DFT results

compound & symmetry & case & functional & remark & result & measured \\
\hline
CdHgZn2S4 & Pm & Cu substituting for Cd, 1 in 4 & hybrid DFT (HSE06) & doubtful: it includes the strain energy of another functional's geometry & ΔE_sub 1.41 eV & - \\
IrScTi & #189 & (10-10) face, 15.0 Å film & DFT-PBEsol & - & WF 3.42 eV & - \\
D03 Fe3Ge & - & Mo-on-Fe substitution (Mo_Fe) (next to 4 Fe and 4 Ge), 1 in 24 & DFT-PBEsol & - & N(E) within ~0.4 eV of EF 0.869 states/eV per atom; degree of spin polarisation around EF -4.56 %; total spin magnetic moment of the cell 40.37 μB; highest spin moment of any atom 2.572 μB & - \\
SSb2Te2 & - & 2D form & DFT (r2SCAN) & doubtful & ionisation energy 5.58 eV & - \\
cubic BaNbO3 & - & Cd-on-Nb substitution (Cd_Nb), 1 in 8 & AM05 & - & N(E) within ~0.4 eV of EF 0.280 states/eV per atom & - \\
UWC2 & Pnma & (001) surface, 16.5 Å film & MACE-MPA-0 (machine-learned potential) & - & specific surface energy 2.89 J/m² & - \\
Ca2Cu3Ga2 & #12 & Li-on-Ga substitution (Li_Ga), 1 in 8 & DFT (r2SCAN) & - & N(E) within ~0.4 eV of EF 0.438 states/eV per atom & - \\
Hf3Zr3CN5 & Pmm2 & - & DFT (r2SCAN) & - & unit-cell parameter a 3.239 Å; b-axis lattice constant 4.564 Å; lattice parameter c 9.729 Å & - \\
Al5Mo & #182 & - & HSEsol & - & N(E) within ~0.4 eV of EF 0.158 states/eV per atom & - \\
Mo5V & #65 & (1 0 0) face, 6.6 Å film & DFT (r2SCAN) & - & ⟨dNN⟩ 2.635 Å; vertical distance between the film's topmost and bottommost nuclei 4.330 Å; shortest nearest-neighbor distance 2.605 Å & - \\
HfIr2Zn & Fm-3m & (110) surface, 11.0 Å film & DFT-PBEsol & - & WF 4.66 eV & - \\
NaO2Br & P21/c & (010) surface, 5.7 Å film & WC & - & ionisation energy 4.11 eV & - \\
Ni2S6Ta9 & #189 & Se-on-S substitution (Se_S) (4-fold site), 8.33% Se & hybrid DFT (HSE06) & - & N(E) within ~0.4 eV of EF 0.311 states/eV per atom & - \\
HfGe2SiO8 & Immm & - & DFT-PBEsol & - & harmonic average of the effective mass of holes over crystal directions 1.552 m_e; modulus of rigidity (Hill average) 119.0 GPa; Young's modulus (Voigt–Reuss–Hill average) 304.3 GPa; maximum phonon frequency at Γ (simulation cell) 879.8 cm^-1; VRH Poisson's ratio 0.279; polycrystalline longitudinal sound velocity 7.583 km/s & - \\
chalcopyrite As2SnZn & - & Nb-on-Sn substitution (Nb_Sn), 1 in 8 & hybrid DFT (HSE06) & - & calculated maximum gap around the Fermi energy 0.563 eV; calculated ε(lowest unoccupied) − ε(highest occupied) 0.563 eV; total spin magnetic moment of the cell 1 μB; highest spin moment of any atom 0.708 μB & undoped As2SnZn (chalcopyrite, I-42d): band gap = 0.73 eV (at Γ) \\
ordered Zr3In0.75Ga0.25 & #123 & neutral In-site vacancy (V_In) (site 2 of 2), 32-atom cell, from the pure elements & mBEEF & doubtful: it includes the strain energy of another functional's geometry & defect formation enthalpy ΔHf 3.94 eV & - \\